First-principles data

formula & symmetry & case & functional & remark & result \\
\hline
Mn6FeNi7 & P4/mmm, No. 123 & (001) biaxial strain, ε∥ = -4.5%, ε⊥ = 0 & GGA-PBE & - & average nearest-neighbor distance 2.442 Å; shortest Fe–X distance (X in the first shell) 2.420 Å; first-shell Fe bond distance (max.) 2.420 Å \\
ordered Hf0.25Ti0.75O2 & P-4m2, No. 115 & +2.25% shear, axes [110] and [001] & GGA-PBE & doubtful: the cells may differ in a second way, such as a distortion that only some of them made, so their differences needn't come from the stated change & average nearest-neighbor distance 1.963 Å; shortest Ti–X distance (X in the first shell) 1.928 Å; first-shell Ti bond distance (max.) 2.024 Å \\